Calculated properties

orthorhombic ordered Sn<sub>0.25</sub>Si<sub>0.75</sub>O<sub>2</sub> [Cmmm], uniaxial strain ∥ [001]: -2.4% / rigid-ion Morse (force field) / volume 9.1 Å³/atom
rhombohedral ordered GaP<sub>0.875</sub>As<sub>0.125</sub> [R3], biaxially strained by +2% in the (0001) plane / GFN1-xTB (tight binding) / volume 21.6 Å³/atom
perovskite MgCNi<sub>3</sub>, uniaxial strain ∥ [001]: -1.6% / PBE / volume 11.1 Å³/atom
cubic Pd<sub>3</sub>La<sub>3</sub>As<sub>4</sub> [I-43d] / r2SCAN / volume 22.4 Å³/atom
tetragonal AlCuTe<sub>2</sub> [I-42d] / SevenNet-l3i5 (machine-learned potential) / volume 28.0 Å³/atom
monoclinic ordered PtS<sub>0.6</sub>Se<sub>1.4</sub> [Cm] / optB86b-vdW / density of states within about 0.4 eV of the Fermi level 0.230 states/eV per atom
MgCoAsCl [P3m1] / PBEsol / density of states within about 0.2 eV of the Fermi level 0.767 states/eV per atom / mean Fermi velocity 2.688 10⁵ m/s / spin polarisation near the Fermi level -64.15 % / largest spin moment on one atom 1.727 μB
LuScSi2O7 [C2], +1.6% biaxial strain in the (010) plane, other dimensions held / B3LYP / calculated smallest direct gap 6.943 eV